Simulation summary

crystal; symmetry; theory; conductivity mass with 10²¹ holes per cm³ at 600 K [mₑ]; Seebeck coefficient with 10²¹ holes per cm³ at 600 K from the bands alone [μV/K]; ratio of the best axis's peak power factor with electrons at 600 K to the worst axis's at that doping; ratio of the best axis's peak power factor with holes at 600 K to the worst axis's at that doping; complexity factor with 10²¹ electrons per cm³ at 600 K; complexity factor with 10²¹ holes per cm³ at 600 K
P4Se3; Pnma; Boltzmann transport at a constant relaxation time (r²SCAN's bands fitted to HSE06's, with spin-orbit coupling); 3.48; 108; 3.0; 4.8; 0.5; 0.4
Ge2Te3; P-31m; Boltzmann transport at a constant relaxation time (r²SCAN's bands fitted to HSE06's, with spin-orbit coupling); 0.94; 97; 1.3; 1.7; 2.8; 2.5